First-principles data

| formula | space group | theory | remark | energy of mixing ΔE_mix (reference states: NbSeS and NbTeS, both in space group R3m) [meV atom⁻¹] |
|---|---|---|---|---|
| Nb2TeSeS2 | Pm | rev-vdW-DF2 | doubtful: it includes the strain energy of another functional's geometry | -10.91 |